* Al3NiY3 (P-1), neutral Al vacancy defect (next to 2 Al and 3 Ni), 28-atom host supercell, chemical potentials taken from the elemental phases: DFT-HSE06 (remark: doubtful: it includes the strain energy of another functional's geometry) energy of formation 2.14 eV
* KFrCl2 (R-3m): DFT-HSE06 (remark: doubtful) hole conductivity effective mass (directional harmonic mean) 1.665 m_0
* (1 1 0)-oriented RuV3 surface (Fm-3m), thickness t = 4.2 Å: HISS (remark: doubtful: it includes the strain energy of another functional's geometry) γ_surf 3.12 J/m^2
* (1 1 0)-oriented VRb2F2Cl4 surface (C2/m), thickness t = 11.2 Å: DFT-r2SCAN γ_surf 0.09 J/m^2
* KIrS2 (R3m), As substituting for S (site 1 of 2), 1 in 14: DFT-r2SCAN substitutional energy 1.58 eV
* MgTe (Imm2), As substituting for Te, under +0.5% of biaxial strain in the (110) plane, 1 in 16: SCAN (remark: doubtful) net spin magnetization integrated over the cell 1 μ_B
* TiMnAgS4 (Imma), neutral Mn interstitial, 28-atom host supercell, chemical potentials taken from the elemental phases: DFT-PBEsol energy of formation 0.75 eV
* K4H3F (I4/mmm), (100) surface, 13.7 Å film: DFT-r2SCAN E_vac − E_CBM 0.37 eV
* NiSe2V2O10 (P-1), neutral O vacancy defect (site 5 of 5), 30-site supercell: DFT-PBEsol net spin magnetization integrated over the cell 4 μ_B, highest spin magnetic moment among all atomic sites 1.395 μ_B
* Ru2FeSc3Si3 (Amm2): PET-OMat-S (machine-learned potential) Voigt–Reuss–Hill shear modulus 78.19 GPa, aggregate Young's modulus Y (VRH) 198.3 GPa, maximum zone-centre vibrational frequency of the computational cell 417.2 cm⁻¹, Poisson's ratio from the Hill-averaged bulk and shear moduli 0.268, isotropic aggregate V_P 6.547 km s⁻¹, polycrystalline shear wave velocity 3.685 km s⁻¹
* Zn8Pd4Y (C2/m), neutral Pd vacancy defect (site 2 of 2), 26-site supercell: DFT-r2SCAN mean density of states in a window of roughly ±0.4 eV centred on E_F 0.448 states/eV per atom
* NiVO4 (Imma): optB88-vdW (remark: doubtful: the moment doesn't fit the electron count, so bands are partly filled on this k-mesh) highest spin magnetic moment among all atomic sites 0.714 μ_B
* (0 0 1)-oriented In6Ni4La surface (I-42m), thickness t = 14.2 Å: DFT-PBEsol theoretical band gap 0.00 eV
* Pd2Sr3As3 (P21/m), neutral Pd vacancy defect, 32-site supercell: DFT-r2SCAN mean outward displacement of first-shell atoms from the defect site 0.072 Å, max. displacement of host atoms 0.195 Å
* (11-20)-oriented Zn2HgS3 surface (R3m), thickness t = 3.9 Å: WC (remark: doubtful: it includes the strain energy of another functional's geometry) γ_surf 0.35 J/m^2
* Pb3SSeTe (C2/m): PET-MAD-S 1.6 (machine-learned potential) mean atomic volume 30.4 Å^3/atom
* KSnFBr2 (P21/m), sheet, 2 layers: r2SCAN+D3(BJ) theoretical band gap 3.39 eV
* Ir2SrGe2 (I4/mmm), Pt dopant on an Ir site, substitution level 1/10: DFT-HSE06 mean density of states in a window of roughly ±0.4 eV centred on E_F 0.221 states/eV per atom
* Cu6Ni5Rh (P2/m), Fe dopant on a Ni site (next to 8 Cu and 4 Ni), substitution level 1/10: DFT-PBEsol mean density of states in a window of roughly ±0.4 eV centred on E_F 1.257 states/eV per atom, spin polarization near the Fermi level -24.17 %, net spin magnetization integrated over the cell 6.162 μ_B, highest spin magnetic moment among all atomic sites 2.927 μ_B
* LaSr2NaS4 (P2/m), neutral antisite La on the Sr sublattice (site 2 of 2), 32-site supercell: PBEsol+D3(BJ) theoretical largest spacing between adjacent energy levels near the Fermi level 1.700 eV, theoretical energy gap between occupied and unoccupied states 0.000 eV
* Hf2NiCu3Ga2 (P3m1), (11-20) surface, 6.2 Å film: DFT-HSE06 theoretical band gap 0.00 eV
* Au5Ag6Ga, (001) film, about 12 Å thick ({110} on the underlying tetragonal axes), with Li for the outermost Ag: DFT-HSE06 theoretical band gap 0.00 eV
* Hf5Si3 (P63/mcm), Li substituting for Si, 1 in 12: r2SCAN+rVV10 (remark: doubtful: it includes the strain energy of another functional's geometry) substitutional energy 3.39 eV
* (1 0 0)-oriented SnZnCo surface (Ama2), thickness t = 10.3 Å: DFT (LDA) work function φ 4.70 eV